Simulation summary

At the r²SCAN with half a core hole level, an O atom (neighbours Ga at 1.88 Å (which has 4 O), Zn at 2.01 Å (4 O), In at 2.16 Å (5 O), In at 2.49 Å (7 O)) in amorphous In-Ga-Zn oxide (In:Ga:Zn = 1:2:1) (defect-free, quenched sample 2, 1 eV broadening, energy scale calibrated to ZnO's measured peak) (remark: such values missed their lab check; a learned potential made the glass) shows a photon energy at which the O K-edge absorption cross section first reaches 0.25 Mb of 532.27 eV, an absorption-weighted mean photon energy ⟨E⟩ at the O K edge from 528 to 548 eV of 538.40 eV, a X-ray absorption peak energy Ep (O K edge, 1st of 3 peaks) of 536.4 eV, a hν at the 2nd of 3 O K-edge absorption maxima of 538.9 eV and an oxygen K-edge NEXAFS peak position (3rd peak out of 3) of 543.6 eV. According to LAK with a full core hole on r²SCAN geometries, an O atom (neighbours Ga at 1.85 Å (which has 4 O), Ga at 1.88 Å (4 O), Ga at 1.93 Å (4 O)) in low-density amorphous InGaZnO4 (5.53 g/cm³) (quenched sample no. 3, free of defects, convolved with a 1 eV broadening function, energies calibrated on the observed peak of ZnO) (remark: such values missed their lab check; a learned potential made the glass) has a photon energy at which the O K-edge absorption cross section first reaches 0.25 Mb of 532.37 eV, an absorption-weighted mean photon energy ⟨E⟩ at the O K edge from 528 to 548 eV of 538.86 eV, a X-ray absorption peak energy Ep (O K edge, 1st of 2 peaks) of 533.9 eV and a hν at the 2nd of 2 O K-edge absorption maxima of 539.1 eV.